* indium phosphide (InP) (F-43m), recoil event initiated on the indium sublattice, 15.7 eV transferred to an atom coordinated to 4 P, single event, 144 atoms per cell, 0 K, initial momentum along [0.27 -0.77 1], 48° off the direction to a bonded atom, In lying 4.0 Å downrange at a lateral offset of 1.0 Å: r²SCAN molecular dynamics PKA displacement magnitude Δr(t = 7.4 fs) 0.38 angstrom, PKA displacement magnitude Δr(t = 11.87 fs) 0.60 angstrom, PKA displacement magnitude Δr(t = 16.47 fs) 0.82 angstrom, PKA displacement magnitude Δr(t = 23.66 fs) 1.16 angstrom, PKA displacement magnitude Δr(t = 33.8 fs) 1.60 angstrom, PKA displacement magnitude Δr(t = 50.74 fs) 2.26 angstrom
* aluminum fluoride (AlF3), recoil event initiated on the fluorine sublattice, 176-atom α-AlF3 supercell at 0 K, 2-fold Al-coordinated recoil atom, kicked ≈3° from a bond, back away from the neighbour, 29° to the nearest bond, 57° off the c axis, b = 0.8 Å for the F atom 5.0 Å ahead, one trajectory, T_recoil = 39.1 eV: r²SCAN molecular dynamics PKA displacement magnitude Δr(t = 30.71 fs) 2.58 angstrom, PKA displacement magnitude Δr(t = 46.53 fs) 2.66 angstrom, PKA displacement magnitude Δr(t = 67.36 fs) 2.88 angstrom, PKA displacement magnitude Δr(t = 102.41 fs) 3.77 angstrom, PKA displacement magnitude Δr(t = 153.81 fs) 3.45 angstrom, PKA displacement magnitude Δr(t = 227.25 fs) 2.99 angstrom
* gallium nitride (GaN) (P6_3mc), recoil event initiated on the nitrogen sublattice, B4 (wurtzite) structure, knock-on atom with 4 bonds to Ga, 192-atom box at 0 K, knock-on direction [0.19 0.81 -1 0.17], 14° from aiming at a first neighbour, Ga atom at forward distance 1.9 Å and lateral offset 0.5 Å, one simulation with 20.6 eV initial kinetic energy: r²SCAN molecular dynamics PKA displacement magnitude Δr(t = 291.63 fs) 1.93 angstrom, PKA displacement magnitude Δr(t = 438.37 fs) 1.74 angstrom
* Sb2Te3, recoiling Te atom, tetradymite structure, bonded to 6 Sb, 140-atom cell at 0 K, at r2SCAN+rVV10's lattice, kicked along [0.07 -1 0.93 0.13], 47° from pointing at a bonded neighbour, on a line that passes 1.9 Å from the Te atom 4.0 Å ahead, one trajectory after a recoil of 13.1 eV: r²SCAN molecular dynamics PKA displacement magnitude Δr(t = 7.73 fs) 0.34 angstrom, PKA displacement magnitude Δr(t = 10.28 fs) 0.45 angstrom, PKA displacement magnitude Δr(t = 15.45 fs) 0.68 angstrom, PKA displacement magnitude Δr(t = 23.46 fs) 1.01 angstrom, PKA displacement magnitude Δr(t = 35.01 fs) 1.46 angstrom, PKA displacement magnitude Δr(t = 51.55 fs) 2.01 angstrom
* gallium antimonide (GaSb) (F-43m), recoil event initiated on the gallium sublattice, individual trajectory, 144-atom cell, T = 0 K, struck atom bound to 4 Sb atoms and given 14.3 eV of kinetic energy, directed about 3° from [111] and 3° from the direction of a bonding partner, Sb atom 2.6 Å forward along the recoil axis at a lateral offset of 0.1 Å: r²SCAN molecular dynamics (remark: the pseudopotentials are a few % off in the closest collision) PKA displacement magnitude Δr(t = 655.37 fs) 3.84 angstrom, PKA displacement magnitude Δr(t = 977.87 fs) 5.32 angstrom
* InGaZnO4, recoiling O atom, layered, Ga/Zn-ordered structure, axes b < a < c, bonded to 2 Ga and 2 Zn, 182-atom cell at 0 K, kicked about 3° off the line of one of its bonds, away from that neighbour, 62° from pointing at a bonded neighbour, 102° from the c axis, on a line that passes 1.0 Å from the O atom 4.2 Å ahead, one trajectory after a recoil of 15.7 eV: r²SCAN molecular dynamics (remark: may be off, as a trajectory didn't conserve energy well) PKA displacement magnitude Δr(t = 2.45 fs) 0.33 angstrom, PKA displacement magnitude Δr(t = 4.09 fs) 0.55 angstrom, PKA displacement magnitude Δr(t = 5.75 fs) 0.77 angstrom, PKA displacement magnitude Δr(t = 8.34 fs) 1.09 angstrom, PKA displacement magnitude Δr(t = 12.9 fs) 1.62 angstrom, PKA displacement magnitude Δr(t = 18.87 fs) 2.24 angstrom
* SiC (P6_3mc), recoil event initiated on the carbon sublattice, polytype 4H, site: one of the inequivalent positions, coordination: 4 Si, cell: 192 atoms at 0 K, recoil direction: [-1 0.52 0.48 0.73], angle to bonded-neighbor direction: 45°, impact parameter: 0.9 Å to Si lying 4.3 Å ahead, recoil energy: 27.1 eV, one run: r²SCAN molecular dynamics PKA displacement magnitude Δr(t = 269.86 fs) 3.92 angstrom, PKA displacement magnitude Δr(t = 407.57 fs) 4.22 angstrom
* Si2N2O, recoil event initiated on the silicon sublattice, sinoite structure (c < b < a), 3 N and 1 O neighbours, 200-atom cell, 0 K, knock-on about 3° from [010], 31° from a bonded-neighbour direction, line of flight 0.9 Å from the N atom 1.5 Å ahead, one 51.4 eV recoil event: r²SCAN molecular dynamics PKA displacement magnitude Δr(t = 36.39 fs) 4.09 angstrom, PKA displacement magnitude Δr(t = 55.87 fs) 5.48 angstrom, PKA displacement magnitude Δr(t = 83.44 fs) 6.41 angstrom, PKA displacement magnitude Δr(t = 124.99 fs) 6.25 angstrom, PKA displacement magnitude Δr(t = 186.59 fs) 4.96 angstrom, PKA displacement magnitude Δr(t = 275.96 fs) 4.91 angstrom
* indium gallium arsenide (InGaAs2), recoil event initiated on the indium sublattice, single 10.9 eV PKA trajectory in CuAu-ordered zinc blende, 144-atom cell, T = 0 K, struck atom bonded to 4 As, kick [-0.48 -0.73 1] at 14° from the nearest bond, line passing 0.6 Å from the As atom 2.5 Å ahead: r²SCAN molecular dynamics PKA displacement magnitude Δr(t = 7.85 fs) 0.33 angstrom, PKA displacement magnitude Δr(t = 10.56 fs) 0.44 angstrom, PKA displacement magnitude Δr(t = 16.32 fs) 0.66 angstrom, PKA displacement magnitude Δr(t = 23.13 fs) 0.87 angstrom, PKA displacement magnitude Δr(t = 34.17 fs) 1.08 angstrom, PKA displacement magnitude Δr(t = 50.65 fs) 1.24 angstrom